## product complex for the gas-phase ligand-exchange reaction Ga(C2H5)3 + Al(CH3)3 → Ga(C2H5)2(CH3) + Al(C2H5)(CH3)2, spin multiplicity 1
r2SCAN-D4//ωB97X-D3(BJ) results
remark: not checked against measurements
ΔH(298 K) relative to separated reactants: -69.0 kJ/mol

## 4H-SiC [P63mc], P on C's site next to interstitial H, 4H polytype, charge +1, spin 1/2, on the hexagonal site of C, about Cs symmetry, nucleus: Si with 3 C at 1.85 Å and 1 P at 2.15 Å, 2.48 Å from the atom with the most spin, mean of 2 alike
HSE06 hybrid DFT results
remark: this charge is never the stable one; the isotropic part lacks core polarization
smallest-magnitude principal value of the ²⁹Si hyperfine tensor: -23.0 MHz
²⁹Si hyperfine parameter A2 (principal values ordered by magnitude): -23.2 MHz
largest-magnitude principal value of the ²⁹Si hyperfine tensor: -32.3 MHz

## amorphous In-Zn oxide (In:Zn = 1:1), Zn atom (bonded to 4 O; 3.53 Å from the defect) at an O vacancy holding two H (charge +2; as one H on metal and a hydroxyl; the missing O was bonded to 2 In and 1 Zn; nearest metals Zn at 1.9 Å, In at 2.0 Å, In at 2.3 Å, In at 3.2 Å and In at 3.4 Å)
LAK on r2SCAN geometries results
remark: such values missed their lab check; a learned potential made the glass
⁶⁷Zn NQCC (C_Q): -30.7 MHz

## vacuum-separated HfO2 (001) slab containing 5 cation planes and constructed from the nonpolar orthorhombic structure (space group Pbcn), indices defined for lattice constants 4.9, 5.7, 5.2 Å, nothing adsorbed
HSE06 on r2SCAN+rVV10 geometries results
remark: not checked against measurements; the k-mesh can miss a band edge
E_vac − E_VBM averaged over both surfaces: 7.54 eV
mean electron affinity of the two faces: 2.46 eV
calculated band gap (counting any surface states): 5.08 eV

## clean Si(100)-p(2×2) surface with asymmetric dimers, B atom (in B2H6; bonded to 3 H, and to Si of the surface) of reacted B2H6 (rearranged), surface coverage 0.85 nm⁻²
PBEsol ΔSCF on r2SCAN+rVV10 geometries results
remark: its lab check passed, but had no case like this; other products may be lower
B 1s BE (vs. E_vac of the adsorbate-free surface, one-point calibration to experiment): 193.62 eV

## single gas-phase pair of neutral Ni and Cs atoms, lowest electronic state found, classical scattering, repulsive part of the potential, Cs projectile on a stationary Ni target, lab-frame energy
scalar-relativistic r2SCAN results
remark: not checked against measurements
elastic stopping cross section at 326 eV: 590 eV Å²
elastic stopping cross section at 979 eV: 1150 eV Å²
elastic stopping cross section at 3264 eV: 2170 eV Å²
elastic stopping cross section at 9793 eV: 3450 eV Å²

## Ru adatom on a free-standing 1H-WSe2 monolayer containing a single top-layer Se vacancy, landing site when arriving from above, periodic 80-atom sheet
HSE06+rVV10 on r2SCAN+rVV10 geometries results
highest occupied level relative to vacuum on the atom side: -5.29 eV
bottom empty electronic level, measured from the vacuum level on the side where the atom sits: -3.48 eV

## reaction [RuF5]2(g) + 14 SiH2Cl2(g) → Ru2Si3(s) + 5 SiCl2F2(g) + 6 SiHCl3(g) + 11 H2(g)
RPBE//rev-vdW-DF2 results
remark: this method missed its lab check, putting depositions too far uphill
reaction energy (electronic): -21.40 eV
reaction free energy ΔG(T = 200 °C, pi = 1 bar for each gas): -24.86 eV
reaction free energy ΔG(T = 300 °C, pi = 1 bar for each gas): -25.49 eV
reaction free energy ΔG(T = 400 °C, pi = 1 bar for each gas): -26.14 eV

## Ru [P63/mmc], Br trapped at a vacancy
r2SCAN meta-GGA results
remark: not checked against measurements; the small cell strains the interstitial, raising its energy
log₁₀ cv for 50% Br trapping at 100 °C (cv in vacancies per host atom): -112.7
log₁₀ cv for 50% Br trapping at 400 °C (cv in vacancies per host atom): -63.2
log₁₀ cv for 50% Br trapping at 800 °C (cv in vacancies per host atom): -40.2

## orthorhombic PdHfSi [Pnma], geometry optimized at the r²SCAN level, axis convention b < a < c
LAK + Boltzmann transport with a constant mean free path results
remark: the same calculation in r2SCAN missed its lab check; its Fermi surface is small, so slight doping could change this greatly; the mean Hall coefficient's sign depends on the scattering that is assumed
low-field ordinary Hall constant at 295 K for a field applied along the a direction (positive if hole-like): -50.5 ×10⁻¹⁰ m³/C
weak-field ordinary Hall coefficient at 295 K with the magnetic field along the b axis: 97.3 ×10⁻¹⁰ m³/C
initial slope dρ_H/dB of the ordinary Hall resistivity at 295 K for B ∥ c (negative if electron-like): 52.7 ×10⁻¹⁰ m³/C
direction-averaged ordinary low-field Hall coefficient RH at 295 K (negative for electrons): 33.2 ×10⁻¹⁰ m³/C

## a stack of amorphous SiO2 on amorphous InGaZnO4, interface 2
r2SCAN meta-GGA results
remark: one small model of the interface; the same calculation in HSE06 missed its lab check
VBO, E_VBM(a-InGaZnO4) − E_VBM(a-SiO2): 1.17 eV
ΔEC = EC(a-SiO2) − EC(a-InGaZnO4): 3.69 eV

## gaseous WO2(OH)⁻, singlet, anion of: hydroxodioxotungsten
ωB97X-D3(BJ) results
length of the shortest bond between central W and ligand O: 1.734 angstrom
longest W(center)–O(ligand) distance: 1.935 angstrom
min ∠O-W-O: 116 °
θ_max(O–W–O): 123 °

## wurtzite aluminum nitride, (B_Al + O_N) complex, charge -1, atom: B with 3 N at 1.66 to 1.69 Å and 2 Al at 2.19 to 2.20 Å, part of the defect
HSE06 ΔSCF on r2SCAN geometries results
remark: such values missed their lab check, which had only other elements
B 1s core-level shift with respect to B_Al in the 0 charge state: -3.20 eV

## the gas-phase dissociative electron attachment e⁻ + SiMeCl → SiCl + CH3⁻
ωB97M-V//ωB97X-D3(BJ) results
remark: not checked against measurements
thermodynamic threshold energy at 0 K: 3.15 eV

## F⁻-induced Ge–O bond scission in the GeO2 model cluster GeCl2(OH)-OGeH3 in water, 1 M etchant, 3 more waters treated explicitly, associative channel
ωB97M-V/SMD//B3LYP-D4 results
remark: this method missed its lab check
electronic energy of INT3 (adduct) relative to the separated reactants: -78.8 kJ/mol
electronic energy of TS4 (Ge–O bond cleavage) relative to the separated reactants: -66.1 kJ/mol
Eel(product complex) − Eel(separated reactants): -84.2 kJ/mol

## free-standing (111) slab of polar orthorhombic (Pca21) ZrO2 with 3 cation layers, P ∥ c, 4 H2O(ads) per face and 1 H⁺ transferred (+ face → − face) per 46 Å² cell
r2SCAN+rVV10 results
remark: the same calculation in HSE06 missed its lab check; some molecules are loosely bound and turn easily; sensitive to the arrangement of H; the k-mesh can miss a band edge
bulk-referenced IP on the positive side of the polarization: 6.12 eV
bulk-referenced IP on the negative side of the polarization: 5.53 eV

## gas-phase dissociative ionization e⁻ + CuCp(NH3) → Cu(NH3)⁺ + Cp + 2 e⁻
B2GP-PLYP-D3(BJ)//ωB97X-D3(BJ) results
remark: not checked against measurements
thermodynamic threshold energy at 0 K: 9.11 eV

## gas-phase reaction C6H5NH2 + Si(OCH3)(OSiH3)3 → Si(OH)(OSiH3)3 + C6H5NHCH3, second reactant: a molecular model of a methoxy group; surface modeled: silica
ωB97X-D3(BJ) results
interatomic distance R(H-O) of the newly created bond in the first product: 0.96 angstrom
Mayer bond index for the H-O bond formed in the first product: 0.93
C-N distance (new bond, second product): 1.45 angstrom
MBO(C–N) for the new bond in the second product: 1.03
C Hirshfeld charge (reaction site, product 2): -0.07 e

## layered hexagonal (held flat) AlN with In on 25% of the cation sites, stress-free, one quasi-random Al36In12N48 cell
r2SCAN+rVV10 results
cell volume per cation: 21.96 Å³
c/a ratio: 1.301

## gaseous dichloro(methyl)aluminium (AlMeCl2), Al atom (bonded to C and 2 Cl), isolated molecule
HSE06 ΔSCF on r2SCAN+rVV10 geometries results
remark: its lab check passed, but lacked some of these elements
shift in Al 2p3/2 core ionisation energy relative to aluminum attached to 3 Cl in AlCl3 gas: -1.10 eV

## acid dissociation [Fe(C3H4N2)(H2O)5]²⁺ ⇌ [Fe(C3H4N2)(OH)(H2O)4]⁺ + H⁺ in water, ligand, in any protonation state: imidazole
r2SCAN-D4/SMD//B3LYP-D4 with 12 explicit outer waters results
remark: the same calculation in ωB97M-V/SMD missed its lab check; the method's mean absolute error on like measurements is 2.6 log units
acid ionization constant (pK_a) at 25 °C: 6.2

## Ni(Me-amd)2 adsorbed on Ni(111), Me-amd: N,N'-dimethylacetamidinate
RPBE//rev-vdW-DF2 results
remark: the same calculation in rev-vdW-DF2 missed its lab check
surface binding energy of the adsorbate, Eb (negative if bound): 0.29 eV
energy of formation from Ni(s), CH4(g), NH3(g) and H2(g): 12.38 eV

## orthorhombic Pt2LuSi [Pnma], crystal structure from r²SCAN, lattice constants ordered c < b < a
r2SCAN + SOC + Boltzmann transport with a constant mean free path results
remark: the same calculation in r2SCAN missed its lab check
low-field ordinary Hall constant at 295 K for a field applied along the a direction (positive if hole-like): -0.914 ×10⁻¹⁰ m³/C
weak-field ordinary Hall coefficient at 295 K with the magnetic field along the b axis: -7.76 ×10⁻¹⁰ m³/C
initial slope dρ_H/dB of the ordinary Hall resistivity at 295 K for B ∥ c (negative if electron-like): -2.66 ×10⁻¹⁰ m³/C
direction-averaged ordinary low-field Hall coefficient RH at 295 K (negative for electrons): -3.78 ×10⁻¹⁰ m³/C

## one layer of pseudomorphic Nb on Ta(110)
r2SCAN+rVV10 results
remark: the added element's arrangement is assumed
work function φ: 4.71 eV